1. (101)-oriented alpha-cristobalite SiO₂ with a silanol number of 4.9 OH/nm2 (all single silanols), reaction O-H* + GeH4 → O-GeH3* + H2 (first ligand exchange), A_cell = 1.63 nm²: HSE06-D3(BJ)//r2SCAN+rVV10 (remark: r2SCAN+rVV10 missed its lab check on barriers) energy barrier relative to the adsorbed reactants 2.04 eV, transition state energy ETS referenced to the non-interacting reactants 1.77 eV, reverse barrier from the adsorbed products 2.06 eV, effective barrier with desorption included (largest climb from any state to a later one along the reaction path) 2.04 eV